compound; case; method; remark; smallest bond length d(Si–N) [angstrom]; length of the longest silicon–nitrogen bond [angstrom]
a-Si3N4 with 4.3 NH2/nm² and 4.3 NH/nm²; "surface Si atom (bonded to 5 N; 3.0 Å below the adsorbate-free surface's top heavy atom) beside reacted benzaldehyde (inserted into a surface Si-N bond), adsorption density 0.86 nm⁻²"; r²SCAN+rVV10; "one small patch, and a learned potential made the glass; the surface is metastable, as it has a lower form; other products may be lower"; 1.75; 2.13